Simulation summary

When TaO$_2$(100)/MgO(100) is calculated with r2SCAN+rVV10, the minimum atom–atom distance between film and substrate is 1.97 Å and the interfacial dipole shift is 1.45 eV. When InS(010)/CuPN$_2$(100) is calculated with r2SCAN+rVV10, the minimum atom–atom distance between film and substrate is 2.12 Å and the interfacial dipole shift is 1.07 eV. We ran r2SCAN with HSE06 band edges on IrGe/Ge(111) and found that its Schottky barrier to the conduction band is 0.69 eV and its Schottky barrier to the valence band is -0.04 eV. We ran r2SCAN+rVV10 with HSE06 band edges on monolayer phosphorene on Sb(01-12) (remark: this method failed a lab check: a barrier's change between two contacts, against spectra) and found that its Schottky barrier to the conduction band is 0.51 eV and its Schottky barrier to the valence band is 1.007 eV.